compound  space group  case  theory  remark  result
hexagonal pentatitanium trisilicide  P6_3/mcm, No. 193  Ti–vacancy pair on the Si sublattice  r2SCAN meta-GGA  not checked against measurements; a lower path may exist; uses lower magnetic states in which it wasn't relaxed  ΔV_m for basal-plane hops 4.4 Å³; effective attempt frequency from the Vineyard formula, within the basal plane 160 THz; modulus of the saddle-point imaginary phonon frequency for migration perpendicular to the c axis 3.3 THz
β-Si3N4(0001) with 6.0 NH2 and 6.0 NH per nm²  -  reacted atomic S (turned into H2NS (with NH2 from the slab, on Si)), coverage 0.67 per nm²  r2SCAN on r2SCAN+rVV10 geometries  other products may be lower  ΔE_vac (adsorbate-covered minus adsorbate-free surface) -0.01 eV
N_i at the Al3Sc(111)/TiN(111) CSL interface (Ti-terminated TiN)  -  one solute atom per 0.87 nm², matched at 1:4 surface cells, rotated by 0°, TiN strained by -3.4% and -3.4%  DFT (PBEsol)  not checked against measurements; an idealized interface, with no sites tried inside the TiN  energy of the solute at its most stable segregation site minus that at an interstitial site in bulk Al3Sc -1.04 eV
reaction NiCl2* + SiCl3* → NiCl* + SiCl4* on Ni-terminated δ-Ni2Si(100) (axes b < a < c)  -  -  harmonic transition-state theory on rev-vdW-DF2  this method missed its lab check on barriers; further bonds break past the saddle  log10(k_f/s⁻¹) at 200 °C, per site at unit coverages 1.0; log10(k_f/s⁻¹) at 300 °C, per site at unit coverages 3.0; log10(k_f/s⁻¹) at 400 °C, per site at unit coverages 4.5; log10(k_rev/s⁻¹) at 300 °C, per site at unit coverages 11.9
H_i in low-density a-InGaZnO4 (ρ = 5.53 g/cm³)  -  168-atom sample no. 6  HSE06 hybrid DFT  a learned potential made the glass; not checked against measurements; the RPA puts such levels lower in energy  conduction band minimum minus the (+1/-1) transition level from the lowest formation energy over sites in each charge state (only the hydride included for -1) -0.70 eV; E_c − E(+1/-1), lowest-energy site for each charge state -0.31 eV
bare (110) face of tungsten  -  Mo(CO)6 adsorbed on a full inhibitor layer of 1,3-dimethylimidazol-2-ylidene (bound by IMe → C5H7N2* + ½ H2; 3.4 per nm²), 1.48 nm² cell  transition-state theory on optB88-vdW//r2SCAN+rVV10  not checked against measurements; with estimated vibrations  activation energy of non-dissociative desorption at 250 °C (Arrhenius) 0.58 eV; base-10 logarithm of the rate constant for desorption of the intact molecule in s⁻¹ at 150 °C 9.5; base-10 logarithm of the rate constant for desorption of the intact molecule in s⁻¹ at 250 °C 10.9; base-10 logarithm of the rate constant for desorption of the intact molecule in s⁻¹ at 350 °C 11.7
cubic copper  Fm-3m, No. 225  Ta_Cu + H_i defect complex, 108-site supercell  PBEsol on rescaled r2SCAN geometries  not checked against measurements  binding energy (most stable structure identified, positive for attraction and negative for repulsion) 0.030 eV
the first intermediate in the aqueous cleavage of the Si-N bond of Si(NH2)2-NH in the ring Si(NH2)2NH(SiH2NH)2 (a cluster model of silicon nitride) by water  -  3 further explicit waters, in pure water, associative path; at this point: adduct  ωB97M-V/SMD//B3LYP-D4  -  WBI(Si–N_leaving) 0.62; IAO partial charge of the central Si 1.71 e; q_IAO(leaving N) -1.17 e; WBI of the newly formed Si–O bond 0.65
H_i point defect near the interface of a-ZrO2 on a-Al2O3  -  2.2 Å into the amorphous Al2O3 from interface 1, bonded to 1 O at charge +1, bonded to 1 Al at charge -1, Fermi level at the VBM of amorphous ZrO2, against H2 molecules  HSE06 hybrid DFT  one site in one model; not checked against measurements  formation energy, charge state +1 -3.71 eV; formation energy, charge state -1 4.39 eV
an isolated pair of neutral Si and Ge atoms  -  lowest electronic state found, relative to the separate atoms  scalar-relativistic CCSD(T)  not checked against measurements  interatomic potential at 1.8 Å -0.759 eV; interatomic potential at 2 Å -2.338 eV
SiF2 adsorbed on O-precovered Mo(110) with 10.7 O atoms per nm²  -  1.12 nm² cell  r2SCAN+rVV10//rev-vdW-DF2  the same calculation in rev-vdW-DF2 missed its lab check on clean surfaces; the layer rearranges into a higher form than its reference, and a lower one may exist; the layer has a lower arrangement that the search missed  binding energy to the surface (negative if bound) -2.19 eV; shift in adsorption energy vs. the clean surface (positive if weaker) 0.70 eV
surface-hydroxylated m-HfO2(001) having 7.6 bridging hydroxyls (OH) per nm² and then taking up 5.7 HCl/nm²  -  1.05 nm² cell  r2SCAN+rVV10  a rebuilt layer, which a real surface needn't reach  mean QTAIM (Bader) atomic charge of added H bonded to 1 O 0.63 e; average H-O distance for added H with 1 bonded O neighbors 0.975 angstrom
H at an interstitial site in amorphous In-Ga oxide (In:Ga = 1:5 at. ratio)  -  mean over sites  HSE06 (relaxed in HSE06) + transition-state theory with r2SCAN prefactors  a learned potential made the glass; not checked against measurements  lg(k/s⁻¹) of the lowest-barrier H⁺ hop to a different O at 100 °C, charge state +1 3.0; lg(k/s⁻¹) of the lowest-barrier H⁺ hop to a different O at 250 °C, charge state +1 5.9; lg(k/s⁻¹) of the lowest-barrier H⁺ hop to a different O at 400 °C, charge state +1 7.5
Ti(CH3NCH2)(N(CH3)2)* on mixed N/Ti-terminated TiN(100)  -  -  optB88-vdW//rev-vdW-DF2  the same calculation in rev-vdW-DF2 missed its lab check  formation energy taking Ti(s), CH4(g), NH3(g) and H2(g) as the reference states 1.82 eV
cubic tantalum  Im-3m, No. 229  under a constant hydrostatic pressure of 4 GPa, in tension along [111], other stresses relaxed, stress and strain counted from the hydrostatic state  r2SCAN meta-GGA  not checked against measurements; the structure may change to another form before the highest stress; in r2SCAN an instability sets in before the peak  ideal tensile strength σ_ideal at the first Cauchy stress maximum 32.7 GPa; nominal tensile strain at the stress maximum 37.5 %
the aqueous cleavage of the Si-N bond of Si(NH2)(OH)2-NH2 (a cluster model of silicon nitride) by water  -  3 further explicit waters, in pure water, associative path  LC-ωPBE-D3(BJ)/SMD//B3LYP-D4  this method missed its lab check  TS4 Gibbs energy ΔG referenced to the separate reactants at 25 °C (Si–N bond rupture) 3.4 kJ/mol; free energy of the product complex with respect to the isolated reactants at 25 °C -36.8 kJ/mol